DFT results

crystal  symmetry  case  measured  method  work function [eV]
La4Co3MnO12  P-1  (100) surface, ending in half a plane of O over O and O  -  r2SCAN  4.36
ScZr₂Ru₃  P4/mmm  (103)-oriented surface, top layer ScZr₂Ru₃, then ScZr₂Ru₃  -  r2SCAN  4.10
SrB6  Pm-3m  (100) surface, ending in B over 4 B  SrB6 (Pm-3m): work function 2.67 eV (thermionic emission)  r2SCAN  4.04
LaMgNiSn₂  P4/nmm  (001)-oriented surface, top layer half a layer of Sn, then La  -  r2SCAN  4.08
La₂Zn₆Ge₃  P6̄2m  (112̄1)-oriented surface, top layer 4 Zn, then Zn  -  r2SCAN  3.71
copper germanium sulfide  Imm2  (011)-oriented surface, top layer half a layer of Cu, then S and Cu  -  r2SCAN  4.34
Rh₃Se₈  R3̄  (022̄1)-oriented surface, top layer 3 Se, then Se  -  r2SCAN  5.70
ErCd₃  Cmcm  (010)-oriented surface, top layer Cd, then Er  -  r2SCAN  3.60
Sc₂Mg₂CuAu₂Zn  P4̄m2  (101)-oriented surface, top layer half a layer of CuZn, then 2 Mg  -  r2SCAN  3.52
Hf₂Ge  I4/mcm  (110)-oriented surface, top layer 2 Hf, then Hf  -  r2SCAN  3.44
CaCo2As2  I4/mmm  (001) surface, ending in As over 2 Co  -  r2SCAN  4.87
Y₂Ni₃PdGa₄  P4̄m2  (001)-oriented surface, top layer Ga, then NiPd  -  r2SCAN  4.41
LaZn₄  Cmcm  (110)-oriented surface, top layer Zn, then La  -  r2SCAN  3.54
Sr₂Ti₂O₅  P4/mmm  (100)-oriented surface, top layer Ti₂O₃, then Sr₂O₂  -  r2SCAN  2.92
Yb₂MgSi₂  P4/mbm  (100)-oriented surface, top layer half a layer of Mg, then Si  -  r2SCAN  3.77
HgSnS  P2₁/m  (100)-oriented surface, top layer Sn, then 2 S  -  r2SCAN+rVV10  4.13
Ta₅Ge₃  I4/mcm  (101)-oriented surface, top layer half a layer of Ta, then Ge, Ta, Ge, Ta, Ge and 3 Ta  -  r2SCAN  3.81
W₃MnB₄  Pmm2  (010)-oriented surface, top layer WMnB₂, then W₂B₂  -  r2SCAN  4.61
Nb3S5  P1  (21-2) surface, ending in 5 S over 5 Nb  -  r2SCAN  6.01
V₇Ge  Pm3̄  (111)-oriented surface, top layer V, then 3 V  -  r2SCAN  3.69
B2 ruthenium monosilicide  -  (100)-oriented surface, top layer half a layer of Si, then Ru  -  r2SCAN  4.67
NpAu₂Si₂  I4/mmm  (101)-oriented surface, top layer half a layer of Np, then Au  -  r2SCAN  3.23
zirconium disilicide  Cmcm  (010)-oriented surface, top layer Si, then Zr  ZrSi2 (Cmcm): work function 3.95 eV  r2SCAN  4.21
LaPt₂B  P6₂22  (101̄0)-oriented surface, top layer half a layer of Pt, then LaB  -  r2SCAN  3.54